DFT results

With r2SCAN on r2SCAN+rVV10 geometries, we obtain for a Si atom (bonded to 2 F, and to O of the surface) of intact adsorbed SiF2 on a-SiO2 functionalized with OH at 4.1 groups/nm² (at a coverage of 0.69/nm²) (remark: one small patch, and a learned potential made the glass; the surface is metastable, as it has a lower form; at best metastable, as a reacted form is lower) an atoms-in-molecules (AIM) charge on Si in the ground state of 1.73 e, a net Bader charge of the core-ionized silicon atom, core-hole charge included of 2.17 e and a screening electrons gained by the adsorbate with the core hole (Bader count, which overstates charge transfer) of 0.24. With DFT-r2SCAN, we obtain for a N monovacancy (V_N) in beta-Si3N4 (charge +1, on the N site with 3 Si at 1.73 Å, atom: Si with 3 N at 1.72 Å, 1.7 Å from the defect) (remark: the vacancy's electrons may be shared out unevenly) a QTAIM atomic charge of Si in the ground state of 2.48 e and a shift in the QTAIM atomic charge of Si from its value in the defect-free crystal of -0.60 e. Calculations on a surface Si atom (bonded to F and 3 Si; 1.6 Å below the surface's top heavy atom; one of 9 alike) of fully F-covered Si(111) (one terminal F per top Si) with r2SCAN on r2SCAN+rVV10 geometries (remark: an idealized termination) yield an atoms-in-molecules (AIM) charge on Si in the ground state of 0.75 e and a net Bader charge of the core-ionized silicon atom, core-hole charge included of -0.30 e. With r2SCAN on r2SCAN+rVV10 geometries, we obtain for a surface Si atom (bonded to 4 Ni and Si, and to Zn of the adsorbate; 0.2 Å above the adsorbate-free surface's top heavy atom; one of 2 alike) beside reacted ZnEt2 (split into C2H5Zn (on Ni and Si) and C2H5 (on Si)) on clean (010) face of orthorhombic NiSi (Pnma, shortest axis b) (at a coverage of 0.44/nm²) (remark: the thin slab distorts; the surface is metastable, as it has a lower form; other products may be lower) an atoms-in-molecules (AIM) charge on Si in the ground state of 0.12 e, a net Bader charge of the core-ionized silicon atom, core-hole charge included of -0.60 e and a range of initial-state Si 2p3/2 core-level shifts among like atoms (max − min) of 0.09 eV.